r2SCAN predicts that CsTi$_{2}$O$_{3}$F$_{3}$ (I4$_{1}$) has a formation energy per atom of -3.45 eV/atom.
PBE predicts that BaGe (P212121) has a formation energy per atom of -0.56 eV/atom.
r2SCAN+rVV10 gives cubic perovskite AgMgF3 (Pm-3m) a formation energy per atom of -2.79 eV/atom.
r2SCAN+rVV10 gives lithium thioantimonate (Li$_{3}$SbS$_{4}$) (I$\bar{4}$2m) a formation energy per atom of -0.89 eV/atom.
r2SCAN predicts that ordered PdIn$_{0.75}$Al$_{0.25}$ (Pm$\bar{3}$m) has a formation energy per atom of -0.29 eV/atom.
r2SCAN gives K2Ga3 (I4/mmm) a formation energy per atom of -0.23 eV/atom.
r2SCAN+rVV10 predicts that Cs2KYBr6 (Fm-3m) has a formation energy per atom of -2.11 eV/atom.
r2SCAN+rVV10 predicts that 3R-MoS2 (R3m) has a formation energy per atom of -0.99 eV/atom. As measured, MoS2 (molybdenite, P63/mmc) has a formation enthalpy of -271.8 kJ/mol (298.15 K).
r2SCAN+U predicts that La$_{2}$CoAlO$_{6}$ (R$\bar{3}$) has a formation energy per atom of -3.13 eV/atom.
r2SCAN predicts that CaTiTeO6 (Pc) has a formation energy per atom of -2.34 eV/atom.
r2SCAN+U gives Pt2CrO6 (C2/m) a formation energy per atom of -1.14 eV/atom.
PBE+U gives Ni$_{7}$O$_{8}$ (C2/m) a formation energy per atom of -1.04 eV/atom.
r2SCAN+rVV10 predicts that InGe$_{3}$Te (P$\bar{3}$m1) has a formation energy per atom of -0.14 eV/atom.
r2SCAN gives AgScSe$_{2}$ (P2$_{1}$/m) a formation energy per atom of -1.23 eV/atom.
r2SCAN+U+rVV10 predicts that SrCrHO$_{2}$ (P4/mmm) has a formation energy per atom of -2.14 eV/atom.
r2SCAN predicts that Cs$_{2}$PdF$_{6}$ (Fm$\bar{3}$m) has a formation energy per atom of -2.36 eV/atom.
PBE predicts that tetragonal copper manganese arsenide has a formation energy per atom of -0.05 eV/atom.
HSEsol gives LiSrGaN2 (P21/c) a formation energy per atom of -0.71 eV/atom.
r2SCAN predicts that ScMgSi (P$\bar{6}$2m) has a formation energy per atom of -0.48 eV/atom.
PBE predicts that Sn$_{3}$Ir$_{2}$Te$_{3}$ (R$\bar{3}$) has a formation energy per atom of -0.36 eV/atom.
r2SCAN predicts that Ta4Os2Ge3 (Ima2) has a formation energy per atom of -0.33 eV/atom.
r2SCAN+U gives zinc metavanadate (ZnV$_{2}$O$_{6}$) (C2/m) (spin-unpolarized) a formation energy per atom of -2.18 eV/atom.
r2SCAN gives Ti5As6 (P-31m) a formation energy per atom of -0.92 eV/atom.
r2SCAN+U gives Ni2MnO4 (Cmmm) a formation energy per atom of -1.51 eV/atom.
r2SCAN+rVV10 predicts that CaTe (Pm-3m) has a formation energy per atom of -1.58 eV/atom. In experiments on CaTe (B1, Fm-3m), the formation enthalpy is -263.6 kJ/mol, or -1.366 eV/atom (298.15 K).
r2SCAN+rVV10 gives GaSi$_{2}$As (I$\bar{4}$2d) a formation energy per atom of 0.00 eV/atom.
r2SCAN+rVV10 gives CsCuZn$_{2}$Te$_{3}$ (P4$_{2}$/mmc) a formation energy per atom of -0.58 eV/atom.
r2SCAN+rVV10 predicts that K$_{3}$OsN$_{3}$ (R$\bar{3}$c) has a formation energy per atom of -0.24 eV/atom.
r2SCAN predicts that Li$_{2}$FeI$_{4}$ (P$\bar{4}$2m) has a formation energy per atom of -0.92 eV/atom.
r2SCAN gives MgNiSi (Pnma) a formation energy per atom of -0.43 eV/atom.
r2SCAN+U predicts that Fe$_{2}$F$_{7}$ (I4/mmm) has a formation energy per atom of -2.27 eV/atom.
r2SCANh predicts that SrCdAsH (R$\bar{3}$m) has a formation energy per atom of -0.73 eV/atom.